MoAs2 (space group C2/m)
functional: revTPSS
electronic density of states near the Fermi level (within about 0.2 eV): 0.350 states/eV per atom

NaCdO2 (space group R-3m)
functional: PBEsol
electronic density of states near the Fermi level (within about 0.2 eV): 1.389 states/eV per atom
Fermi velocity averaged over the Fermi surface: 1.165 10⁵ m/s

Heusler Co2ZnGe, using the FeCo2Ge cell parameters
functional: SCAN
electronic density of states near the Fermi level (within about 0.2 eV): 0.471 states/eV per atom
Fermi velocity averaged over the Fermi surface: 5.447 10⁵ m/s
largest local spin magnetic moment μ_spin: 0.606 Bohr magnetons

In2GaSeS3 (space group P3m1), at 6 GPa
functional: PBE+D3(BJ)
electronic density of states near the Fermi level (within about 0.2 eV): 0.457 states/eV per atom

YCI, sheet, +2.25% uniaxial strain along the shortest lattice vector
functional: r2SCAN
electronic density of states near the Fermi level (within about 0.2 eV): 0.282 states/eV per atom

CSi2 (space group P-3m1)
functional: LDA
electronic density of states near the Fermi level (within about 0.2 eV): 0.220 states/eV per atom

SnCoSb2 (space group R3m)
functional: PBEsol
electronic density of states near the Fermi level (within about 0.2 eV): 0.864 states/eV per atom
Fermi velocity averaged over the Fermi surface: 3.930 10⁵ m/s

Be (space group P63/mmc), biaxially strained by -1.6% in the (0001) plane
functional: optB86b-vdW
electronic density of states near the Fermi level (within about 0.2 eV): 0.066 states/eV per atom
energy difference ΔE with respect to the unstrained lattice: 4.472 meV per atom
direction-averaged in-plane stress σip (positive for tension): -5.667 GPa

InTaS2 (space group P-6m2), [1-100] axis strained uniaxially by +1%
functional: PBEsol
electronic density of states near the Fermi level (within about 0.2 eV): 0.314 states/eV per atom
Fermi velocity averaged over the Fermi surface: 5.027 10⁵ m/s
energy difference ΔE with respect to the unstrained lattice: 0.792 meV per atom
uniaxial stress (+ tensile, − compressive): 1.445 GPa

PdNi (space group P-3m1), [11-20] axis strained uniaxially by -1.5%
functional: PBE
electronic density of states near the Fermi level (within about 0.2 eV): 1.669 states/eV per atom
spin polarization near the Fermi level: -57.46 %
largest local spin magnetic moment μ_spin: 0.758 Bohr magnetons
energy difference ΔE with respect to the unstrained lattice: 1.834 meV per atom
uniaxial stress (+ tensile, − compressive): -3.093 GPa

SrPbNb2O6 (space group P4/mmm), +1% uniaxial strain along [001]
functional: PBE
electronic density of states near the Fermi level (within about 0.2 eV): 0.325 states/eV per atom
energy difference ΔE with respect to the unstrained lattice: 0.768 meV per atom
uniaxial stress (+ tensile, − compressive): 2.346 GPa

Si2CGe (space group R3m), biaxially strained by +1% in the (0001) plane
functional: r2SCAN
electronic density of states near the Fermi level (within about 0.2 eV): 0.162 states/eV per atom

NbTaZr2N4 (space group Pmm2), biaxially strained by +1% in the (001) plane
functional: r2SCAN
electronic density of states near the Fermi level (within about 0.2 eV): 0.313 states/eV per atom
energy difference ΔE with respect to the unstrained lattice: 4.246 meV per atom
direction-averaged in-plane stress σip (positive for tension): 6.129 GPa

HfTa2C3 (space group I4/mmm), +1.6% uniaxial strain along [100]
functional: PBE
electronic density of states near the Fermi level (within about 0.2 eV): 0.296 states/eV per atom
energy difference ΔE with respect to the unstrained lattice: 4.059 meV per atom
uniaxial stress (+ tensile, − compressive): 6.952 GPa

SnVSe4, sheet, -0.75% in-plane biaxial strain
functional: PW91
electronic density of states near the Fermi level (within about 0.2 eV): 0.529 states/eV per atom
spin polarization near the Fermi level: 68.15 %
largest local spin magnetic moment μ_spin: 1.284 Bohr magnetons
energy difference ΔE with respect to the unstrained lattice: 1.034 meV per atom
mean in-plane 2D stress (positive = tensile): -0.584 N/m

Cd2AsF (space group R-3m), under an applied pressure of 10 GPa
functional: r2SCAN
electronic density of states near the Fermi level (within about 0.2 eV): 0.017 states/eV per atom

CdCaLi4Ge2 (space group R-3m)
functional: revTPSS
electronic density of states near the Fermi level (within about 0.2 eV): 0.232 states/eV per atom

Hf2TiSe6 (space group R-3), -1.2% uniaxial strain along [11-20]
functional: PBE+D3(BJ)
remark: doubtful
electronic density of states near the Fermi level (within about 0.2 eV): 0.148 states/eV per atom

Sn2Ag3Li3 (space group Pmm2)
functional: PBEsol+D3(BJ)
electronic density of states near the Fermi level (within about 0.2 eV): 0.265 states/eV per atom

NiMnCoFe (space group Pmmm), [100] axis strained uniaxially by -2%
functional: PBEsol
electronic density of states near the Fermi level (within about 0.2 eV): 1.398 states/eV per atom
Fermi velocity averaged over the Fermi surface: 2.540 10⁵ m/s
spin polarization near the Fermi level: 36.03 %
largest local spin magnetic moment μ_spin: 1.613 Bohr magnetons
energy difference ΔE with respect to the unstrained lattice: 2.629 meV per atom
uniaxial stress (+ tensile, − compressive): -3.875 GPa

InCuRb2F6 (space group Fm-3m)
functional: LDA (VWN)
electronic density of states near the Fermi level (within about 0.2 eV): 0.450 states/eV per atom

NiPdS2 (space group Pmm2), using the PdPtS2 cell parameters
functional: PBEsol
remark: doubtful
electronic density of states near the Fermi level (within about 0.2 eV): 0.368 states/eV per atom

HfTaSe4, sheet
functional: PBEsol+SOC
electronic density of states near the Fermi level (within about 0.2 eV): 0.395 states/eV per atom

Sb4Bi3Br3 (space group C2/m), using the Sb4Bi3Cl3 cell parameters
functional: PBEsol
electronic density of states near the Fermi level (within about 0.2 eV): 0.416 states/eV per atom